DFT results

Crystal, Space group, System, Functional, Remark, Result
ilmenite-type zinc metatitanate, No. 148, "rhodium-for-titanium substitution, substituted fraction x = 1/8", PBEsol+DMFT, -, largest long-lived d-shell local moment in the paramagnetic state 0.787 Bohr magnetons; max. instantaneous d moment 1.401 Bohr magnetons
Fe4Al3, I4/mmm, "(001) surface, 9.8 Å film", DFT-LDA, -, work function Φ 3.77 eV
ScIrAl2, No. 63, -, DFT (PBEsol), -, ΔE_f -0.82 eV per atom
Mn2TiSe4, Cm, "(010) surface, 7.0 Å film", r2SCAN meta-GGA, -, mean nearest-neighbor separation 2.480 angstrom; distance between the top and bottom atomic planes of the slab 7.029 angstrom; minimum distance between any two atoms 2.399 angstrom
CaCu2As2 (11-20), No. 164, 8.0 Å slab, HSE06 hybrid DFT, -, computed electronic band gap 0.00 eV
Ta3Zn2N, No. 213, "phosphorus-for-nitrogen substitution, substituted fraction x = 1/4", DFT-LDA, doubtful: it includes the strain energy of another functional's geometry, energy of substitution 3.34 eV
AgAlSe2, R-3m, "(11-20) surface, 5.6 Å film", DFT-LDA, -, electron affinity χ 4.78 eV
Ga5AlAs2Sb4, No. 25, "bismuth-for-antimony substitution (site 4 of 4), substituted fraction x = 1/8", DFT (PBEsol), -, computed ε(lowest unoccupied) − ε(highest occupied) 0.000 eV
Ge3Si, No. 148, "neutral germanium self-interstitial, 64 atoms/cell", HSE06 hybrid DFT, "doubtful: the cell, or its vacuum, may be too small for this result", density of states N(E) averaged over approximately E_F ± 0.4 eV 0.195 states/eV per atom
Y2RhSn (010), No. 11, 3.9 Å slab, r2SCAN meta-GGA, -, work function Φ 3.59 eV
Ba2Al7Ge, No. 115, "tin-for-aluminum substitution (site 3 of 5), substituted fraction x = 1/28", HSE06 hybrid DFT, -, energy of substitution -0.11 eV
Ta2WCN2, No. 156, -, MN12-L, -, density of states N(E) averaged over approximately E_F ± 0.4 eV 0.088 states/eV per atom
UIr2Si2 (100), No. 129, 8.1 Å slab, HSE06 hybrid DFT, not the ground state; doubtful, work function Φ 4.50 eV
calcium tungstate, No. 15, "rhenium-for-tungsten substitution, substituted fraction x = 1/4", DFT (PBEsol), -, energy of substitution 3.15 eV
SnPt2S4Se2, No. 156, "neutral selenium on the tin site, 36-atom supercell, referenced to the pure elements", DFT (PBEsol), doubtful: it includes the strain energy of another functional's geometry, defect formation energy 1.61 eV
InGa5N5Sb, P3m1, "neutral Ga vacancy (site 5 of 5), 36-atom cell, from the pure elements", PET-OMAD-S (machine-learned potential), -, defect formation energy 5.65 eV